DFT results

| formula | space group | system | method | remark | result |
|---|---|---|---|---|---|
| hydroxylated α-cristobalite SiO$_2$(101) (single silanols, 4.9 OH/nm²) | - | reaction O-H* + Al(OiPr)3 → O-Al(OiPr)2* + iPrOH (first ligand exchange), 1.63 nm² surface cell | HSE06-D3(BJ)//r²SCAN+rVV10 | not checked against measurements | energy change on reactant adsorption (adsorbed minus separated) -2.19 eV; reaction energy from separated reactants to separated products -1.74 eV; reaction energy from separated reactants to separated products at the most favorable site found -1.92 eV; relative energy of the adsorbed product state before desorption (separated reactants = 0) -2.70 eV; E$_{des}$ of the gas-phase product 0.96 eV |
| bare GaAs(110) | - | Ga atom (bonded to 3 C, and to As of the surface) of intact adsorbed GaMe3, coverage 0.74 per nm² | HSE06 ΔSCF on r²SCAN+rVV10 geometries | not checked against measurements; at best metastable, as a reacted form is lower | Ga 2p3/2 core-level shift with respect to Ga bound to 3 C in gaseous Ga(CH3)3 -2.17 eV |
| wurtzite aluminum nitride | - | complex formed by sulfur substituting for nitrogen and germanium substituting for aluminum, lowest formation energy configuration for each q | DD-r²SCAN | not checked against measurements | P$_{min}$ (q = 0), lowest principal value of the elastic dipole tensor P$_{ij}$ (P > 0 for expansion) 21.6 eV; second-largest principal component of the elastic dipole tensor for charge state 0 (positive if the defect expands the lattice) 21.9 eV; elastic dipole tensor, max. principal value (q = 0, > 0 for expansion) 27.0 eV |
| SiH$_3$CH$_3$* → CH$_3$* + SiH$_3$* step on Si-terminated tetragonal-phase MoSi$_2$(112) at a C$_6$H$_6$ pre-coverage of 1.8 nm⁻² | - | 1.65 nm² surface supercell | optB88-vdW//rev-vdW-DF2 | the same calculation in rev-vdW-DF2 missed its lab check on clean surfaces' barriers | transition-state energy relative to the adsorbed reactant 1.74 eV; transition-state energy referenced to the vapour-phase reactant 1.22 eV |
| amorphous In-Zn oxide (In:Zn = 1:1) | - | O atom (of a hydroxyl; neighbours In at 2.07 Å (which has 5 O), In at 2.30 Å (6 O), In at 2.47 Å (6 O); H at 1.010 Å; 1.01 Å from the defect) at interstitial H (charge +1; as a hydroxyl; nearest metals In at 2.6 Å, Zn at 2.6 Å, In at 2.6 Å, In at 2.7 Å and In at 3.2 Å) | LAK on r²SCAN geometries | such values missed their lab check; a learned potential made the glass | ¹⁷O C_Q 4.12 MHz; EFG tensor asymmetry 0.68 |
| homogeneous gas-phase step Sb(N(CH$_3$)$_2$)3 + H ⟶ H$_2$ + Sb(CH$_3$NCH$_2$)(N(CH$_3$)$_2$)2 | - | - | ωB97M-V//ωB97X-D3(BJ) | this method missed its lab check on activation energies | doublet TS enthalpy relative to isolated reactants (T = 298 K) 8.6 kJ/mol |
| zinc-blende ZnSe | - | germanium substituting for zinc, charge 0, atom: Zn with 4 Se at 2.44 to 2.45 Å, 4.1 Å from the defect | r²SCAN ΔSCF | such values missed their lab check, which had only other elements | Zn 2p XPS chemical shift relative to the defect-free host -0.02 eV; Zn 2p initial-state CLS vs. defect-free bulk 0.01 eV; final-state contribution to the Zn 2p core-level shift relative to the perfect crystal -0.03 eV |
| interstitial H in non-crystalline In-Ga oxide of metal ratio In:Ga = 1:2 | - | 180-atom cell, configuration 4 | HSE06 (relaxed in HSE06) + transition-state theory with r²SCAN prefactors | a learned potential made the glass; the activation energy is too high, to judge by measurements | log10 D$_0$ (cm²/s), q = +1, 100–400 °C -1.4 |
| hydrogen-passivated Si(100)-2×1 surface with one hydrogen atom on each dimer atom | - | etch step (*Si)2(*SiH)Si• + HCl(g) → (*Si)2(*SiH)SiCl + H(g) (the dangling bond taking Cl from HCl), 1.18 nm² supercell | transition-state theory on HSE06-D3(BJ)//r²SCAN+rVV10 with a ωB97M-V cluster correction | r2SCAN+rVV10 missed its lab check on barriers; semilocal DFT tends to lower or remove radicals' barriers | log base 10 of the number of barrier crossings per second per open site from the gas at 25 °C and 1 Torr -8.0; log base 10 of the number of barrier crossings per second per open site from the gas at 250 °C and 1 Torr -2.8; log base 10 of the number of barrier crossings per second per open site from the gas at 600 °C and 1 Torr 0.1; common logarithm of the rate coefficient in s⁻¹ for crossing the barrier from the adsorbed state at 25 °C -1.6; common logarithm of the rate coefficient in s⁻¹ for crossing the barrier from the adsorbed state at 250 °C 4.7 |
| bare MgO(100) | - | C atom (bonded to 3 H and N; one of 4 alike) of intact adsorbed W(NtBu)2(NMe2)2, coverage 0.57 per nm² | r²SCAN+rVV10 | - | minimum C–H bond length 1.09 Å; longest C-H bond distance 1.10 Å; d(C–N) 1.46 Å; vertical position with respect to the top non-H surface atom prior to adsorption 2.9 Å |
| hexagonal ZrB$_2$ (zirconium diboride) | P6/mmm | magnesium hopping between interstitial positions | RPBE on r²SCAN geometries | not checked against measurements | migration energy in the (001) plane 2.57 eV; activation energy for migration in three dimensions 3.15 eV; energy cost of the true interstitial over the most stable form, where it replaces a host atom on its site 2.09 eV; interstitial migration energy E$_m$ along a path that never takes a substitutional site 0.49 eV |
| initially bare wurtzite ZnO(10-10), then modified (O replaced by 2 F: 4.5 per nm²) | - | recoil ejection of ZnF from the surface, kick along the outward normal to the group ZnF as a whole with ligands that it shared with its neighbours, which has 1 Zn-O, 4 Zn-F and 1 F-Zn bonds to the surface and whose Zn lies 0.88 Å below the highest atom, 1.34 nm² cell at 0 K, one trajectory after a recoil of 7.219 eV, the departing fragment being the kicked atoms with any ligands that hung on them, less any that have broken away | r²SCAN molecular dynamics | may be off, as the trajectory didn't conserve energy well | μ of the departing fragment within its integration spheres at 129.2 fs 0.00 μ_B; μ of the departing fragment within its integration spheres at 164.12 fs 0.00 μ_B; μ of the departing fragment within its integration spheres at 199.18 fs 0.00 μ_B; μ of the departing fragment within its integration spheres at 235.18 fs 0.00 μ_B |